amorphous indium gallium zinc oxide with an atomic ratio of In:Ga:Zn = 4:1:1, In atom (neighbours O at 2.05, 2.09 and 2.14 Å; nearest metal Zn at 3.14 Å; 1.86 Å from the defect) with the most spin in its sphere at an O vacancy with one H 4.2 Å away (charge 0; as H on metal; the missing O was bonded to 1 In and 2 Ga; the metals nearest to the vacant site are In at 1.9 Å, Zn at 2.0 Å, In at 2.4 Å, In at 2.5 Å and Ga at 3.4 Å) | HSE06 on r2SCAN geometries (remark: not checked against measurements; a learned potential made the glass; the structure isn't a minimum in HSE06; this method's Ga and In couplings were 30 to 70% too small in two measured radicals; the isotropic part lacks core polarization; this form is never the stable one in HSE06) | Fermi contact term for ¹¹⁵In: 3703 MHz | principal hyperfine parameter A_ii of ¹¹⁵In (smallest in magnitude): 3598 MHz | ¹¹⁵In hyperfine interaction along the principal axis of second-strongest coupling: 3606 MHz | largest-magnitude principal value of the ¹¹⁵In hyperfine tensor: 3906 MHz
monoclinic HfO2 (P21/c), Sc on Hf's site next to W on Hf's site, charge +2, spin 1/2, about C1 symmetry | PBEsol on HSE06 geometries | combined contribution of all hafnium atoms to the net spin magnetisation: -0.04 electrons | combined contribution of all oxygen atoms to the net spin magnetisation: 1.05 electrons | combined contribution of all scandium atoms to the net spin magnetisation: -0.01 electrons | combined contribution of all tungsten atoms to the net spin magnetisation: 0.00 electrons
near-interface As_In in a HfO2/InAs(001) stack with an In-terminated InAs surface, 3.5 Å into the InAs from interface 2, the lower cation-terminated (001) face of InAs against HfO2, at a site bonded to 4 As, Fermi level at the VBM of InAs, against grey As and tetragonal In | HSE06 (remark: one site in one model; a hybrid's energy for a metal is a doubtful reference; not checked against measurements) | E_form(q = +2): 1.03 eV | E_form(q = +1): 1.62 eV | E_form(q = 0): 2.07 eV
MgCl2(10-14), ligand transfer Cl* + Si(CH3)3(NMe2) → NMe2* + SiCl(CH3)3, which hands NMe2 to a top Mg atom (originally bonded to 5 Cl), 1.56 nm² cell | RPBE//r2SCAN+rVV10 (remark: not checked against measurements) | adsorption energy of the unreacted molecule (negative = exothermic): 0.11 eV | ΔE_rxn (separated reactants → separated products): 0.50 eV | ΔE from separated reactants to adsorbed products, prior to desorption: 1.99 eV